Simulation summary

WGeSi (No. 63), (110)-oriented surface, 12.1-Å-thick slab
functional: PBE
work function: 4.54 eV

indium metal (No. 229), (111)-oriented surface, 10.7-Å-thick slab
functional: LDA
work function: 4.05 eV
measured: In (I4/mmm): work function 4.2 eV (clean surface in vacuum)

L12 LiAl₃, (111)-oriented surface, 11.6-Å-thick slab
functional: PBE+D3(BJ)
work function: 3.97 eV

CoNiSi₂ (No. 26), (010)-oriented surface, 11.5-Å-thick slab
functional: LDA
work function: 4.12 eV